First-principles data

- MgYPd2 (Fm-3m, #225), fixed MgYAu2 cell: SCAN+rVV10 density of states within about 0.2 eV of the Fermi energy 0.501 states/eV per atom, average band velocity magnitude at EF 7.315 10⁵ m/s
- Al2B3N4Sb (Imm2, #44): LAK density of states within about 0.2 eV of the Fermi energy 0.096 states/eV per atom
- GaAl2N2P (P3m1, #156), -2.25% [11-20] uniaxial strain, lateral dimensions fixed: r2SCAN meta-GGA density of states within about 0.2 eV of the Fermi energy 0.070 states/eV per atom, ρ × λ (directional average) 88.76 10⁻¹⁶ Ω m², E_strained − E_unstrained 5.286 meV/atom, uniaxial stress σ (positive in tension) -5.569 GPa
- Sc3Pd2Ga (P4/mmm, #123): r2SCAN+rVV10 (remark: doubtful: the average over energy may be far from the value at the Fermi level itself, and can even change the other way) density of states within about 0.2 eV of the Fermi energy 0.582 states/eV per atom